Computed values

crystal	case	theory	remark	orientationally averaged ε$_∞$
HfO$_2$ with the monoclinic P21/c structure and dual cation substitution by Mg (3.12%) and Ta (6.25%)	unstressed, disorder represented by a single Hf$_{29}$Ta$_2$MgO$_{64}$ quasirandom cell	r2SCAN+rVV10	not checked against measurements	4.61
polar Pca2₁ ZrO$_2$ with anion-site C at 1.56% and charge-compensating O vacancies at 1.56% of the O sites	relaxed lattice, Zr$_{32}$CO$_{62}$ simulation cell	PBEsol	not checked against measurements	5.68
tetragonal ZrO$_2$ (P42/nmc) in which aluminum takes 12.5% of the metal sites by successively filling neighboring metal planes normal to the polar phase's c axis and is compensated by vacancies at 3.12% of the oxygen positions	relaxed lattice, Zr$_{28}$Al$_4$O$_{62}$ simulation cell	HSE06	not checked against measurements; the tetragonal cell is distorted, and is tetragonal only on average; the cell is held, and may deform if free	4.41
tetragonal ZrO$_2$ (P42/nmc) in which aluminum takes 6.25% of the metal sites by successively filling neighboring metal planes normal to the polar phase's c axis and is compensated by vacancies at 1.56% of the oxygen positions	relaxed lattice, Zr$_{30}$Al$_2$O$_{63}$ simulation cell	r2SCAN+rVV10	not checked against measurements	4.98
tetragonal (P42/nmc) Hf0.5Zr0.5O2 with Sc on 12.5% of the cation sites and W on 6.25% of the cation sites	stress-free, one quasi-random Hf13Zr13Sc4W2O64 cell	LDA	not checked against measurements; the tetragonal cell is distorted, and is tetragonal only on average	5.47
Hf$_{0.5}$Zr$_{0.5}$O$_2$ with the monoclinic P21/c structure and dual cation substitution by Sc (9.38%) and P (9.38%)	unstressed, disorder represented by a single Hf$_{13}$Zr$_{13}$Sc$_3$P$_3$O$_{64}$ quasirandom cell	HSE06	not checked against measurements	4.13
La/Mo co-doped tetragonal ZrO$_2$ (P42/nmc) with 12.5% La and 6.25% Mo on the cation sites	unstressed, disorder represented by a single Zr$_{26}$La$_4$Mo$_2$O$_{64}$ quasirandom cell	LDA	not checked against measurements; the tetragonal cell is distorted, and is tetragonal only on average	5.67
HfO$_2$:(Sc,V) in the polar Pca2₁ phase, on 9.38% and 9.38% of cation sites respectively	unstressed, disorder represented by a single Hf$_{26}$Sc$_3$V$_3$O$_{64}$ quasirandom cell	PBEsol	not checked against measurements	5.55
tetragonal (P42/nmc) HfO2 with Y on 3.12% of the cation sites and V on 3.12% of the cation sites	stress-free, one quasi-random Hf30YVO64 cell	LDA	not checked against measurements; the tetragonal cell is distorted, and is tetragonal only on average; the cell is held, and may deform if free	5.23
tetragonal (P42/nmc) HfO2 with Tb on 18.8% of the cation sites and compensating vacancies on 4.69% of the O sites	stress-free, one quasi-random Hf26Tb6O61 cell	HSE06	not checked against measurements; the tetragonal cell is distorted, and is tetragonal only on average; nearer to cubic than to tetragonal	4.32
tetragonal (P42/nmc) ZrO2 with Tm on 6.25% of the cation sites and compensating vacancies on 1.56% of the O sites	stress-free, one quasi-random Zr30Tm2O63 cell	r2SCAN+rVV10	not checked against measurements	5.04
Hf$_{0.5}$Zr$_{0.5}$O$_2$:(Al,P) in the polar Pca2₁ phase, on 3.12% and 3.12% of cation sites respectively	unstressed, disorder represented by a single Hf$_{15}$Zr$_{15}$AlPO$_{64}$ quasirandom cell	LDA	not checked against measurements	5.18
Pca21 Hf$_{0.5}$Zr$_{0.5}$O$_2$ with Se replacing 1.56% of the anions	unstressed, disorder represented by a single Hf$_{16}$Zr$_{16}$O$_{63}$Se quasirandom cell	PBEsol	not checked against measurements	5.48
polar orthorhombic HfO$_2$ (space group Pca2_1) with compensating V_O on 3.12% of O sites and La on 12.5% of cation sites, the dopants filling adjacent cation planes normal to the b axis in turn	relaxed lattice, Hf$_{28}$La$_4$O$_{62}$ simulation cell	r²SCAN	not checked against measurements	4.64
aluminum and chlorine co-doped monoclinic ZrO$_2$ (P21/c) with cation-site and anion-site dopant fractions of 3.12% and 1.56% respectively	unstressed, disorder represented by a single Zr$_{31}$AlO$_{63}$Cl quasirandom cell	r2SCAN+rVV10	not checked against measurements	4.85
ZrO$_2$ with the monoclinic P21/c structure and dual cation substitution by Mg (6.25%) and W (6.25%)	unstressed, disorder represented by a single Zr$_{28}$Mg$_2$W$_2$O$_{64}$ quasirandom cell	HSE06	not checked against measurements	4.54
polar orthorhombic (Pca21) HfO2 with Y on 6.25% of the cation sites and Mo on 3.12% of the cation sites	stress-free, one quasi-random Hf29Y2MoO64 cell	r2SCAN+rVV10	not checked against measurements	4.83
polar orthorhombic (Pca21) Hf0.25Zr0.75O2 with Mg on 6.25% of the cation sites and compensating vacancies on 3.12% of the O sites	stress-free, one quasi-random Zr23Hf7Mg2O62 cell	HSE06	not checked against measurements	4.48
ZrO$_2$:(Ge,Ce) in the polar Pca2₁ phase, on 3.12% and 3.12% of cation sites respectively	unstressed, disorder represented by a single Zr$_{30}$GeCeO$_{64}$ quasirandom cell	HSE06	not checked against measurements	4.69
tetragonal P42/nmc ZrO$_2$ co-doped with Y on 3.12% of cation sites and Cl on 1.56% of anion sites	unstressed, disorder represented by a single Zr$_{31}$YO$_{63}$Cl quasirandom cell	r2SCAN+rVV10	not checked against measurements; the tetragonal cell is distorted, and is tetragonal only on average; the cell is held, and may deform if free	5.05
vanadium and nitrogen co-doped monoclinic HfO$_2$ (P21/c) with cation-site and anion-site dopant fractions of 12.5% and 6.25% respectively	unstressed, disorder represented by a single Hf$_{28}$V$_4$O$_{60}$N$_4$ quasirandom cell	LDA	not checked against measurements	5.56
polar Pca2₁ phase of Hf$_{0.5}$Zr$_{0.5}$O$_2$ with 6.25 cat.% Sc and H on 3.12% of anion sites	unstressed, disorder represented by a single Hf$_{15}$Zr$_{15}$Sc$_2$O$_{62}$H$_2$ quasirandom cell	HSE06	not checked against measurements	4.55
La,Si-codoped t-HfO$_2$ (P42/nmc) with 12.5% La and 6.25% Si on the cation sublattice and 3.12% of O sites vacant for charge compensation	unstressed, disorder represented by a single Hf$_{26}$La$_4$Si$_2$O$_{62}$ quasirandom cell	r2SCAN+rVV10	not checked against measurements; the tetragonal cell is distorted, and is tetragonal only on average	4.55
HfO$_2$ with the monoclinic P21/c structure and dual cation substitution by Sr (6.25%) and Mo (6.25%)	unstressed, disorder represented by a single Hf$_{28}$Sr$_2$Mo$_2$O$_{64}$ quasirandom cell	r²SCAN	not checked against measurements	4.76
Si/Ce co-doped tetragonal Hf$_{0.5}$Zr$_{0.5}$O$_2$ (P42/nmc) with 6.25% Si and 6.25% Ce on the cation sites	unstressed, disorder represented by a single Hf$_{14}$Zr$_{14}$Si$_2$Ce$_2$O$_{64}$ quasirandom cell	r2SCAN+rVV10	not checked against measurements; the tetragonal cell is distorted, and is tetragonal only on average; the cell is held, and may deform if free	4.92
Al,Sc-codoped m-HfO$_2$ (P21/c), 3.12% Al and 3.12% Sc per cation site, compensating V_O on 1.56% of O sites	unstressed, disorder represented by a single Hf$_{30}$AlScO$_{63}$ quasirandom cell	r2SCAN+rVV10	not checked against measurements	4.53
monoclinic HfO$_2$, space group P21/c, doped with sodium (6.25% of cation sites) and containing 4.69% compensating oxygen vacancies	unstressed, disorder represented by a single Hf$_{30}$Na$_2$O$_{61}$ quasirandom cell	HSE06	not checked against measurements	4.09
polar orthorhombic (Pca21) HfO2 with La on 6.25% of the cation sites and compensating vacancies on 1.56% of the O sites, with the dopants filling adjacent cation planes in turn, normal to the polar phase's c axis	stress-free, Hf30La2O63 cell	r²SCAN	not checked against measurements	4.70
selenium-substituted monoclinic HfO$_2$, space group P21/c, with Se on 3.12% of anion sites	relaxed lattice, Hf$_{32}$O$_{62}$Se$_2$ simulation cell	HSE06	not checked against measurements	4.52
monoclinic HfO$_2$ (P21/c) with compensating vacancies on 1.56% of the O sites and 6.25 cat.% Y successively filling adjacent cation planes perpendicular to the b axis of the polar phase	relaxed lattice, Hf$_{30}$Y$_2$O$_{63}$ simulation cell	r2SCAN+rVV10	not checked against measurements	4.52
polar Pca2₁ Hf$_{0.25}$Zr$_{0.75}$O$_2$ containing La on 6.25% of cation sites together with compensating O-site vacancies on 1.56% of O sites	unstressed, disorder represented by a single Zr$_{23}$Hf$_7$La$_2$O$_{63}$ quasirandom cell	r2SCAN+rVV10	not checked against measurements	4.94
scandium and hydrogen co-doped monoclinic HfO$_2$ (P21/c) with cation-site and anion-site dopant fractions of 6.25% and 3.12% respectively	unstressed, disorder represented by a single Hf$_{30}$Sc$_2$O$_{62}$H$_2$ quasirandom cell	r2SCAN+rVV10	not checked against measurements	4.58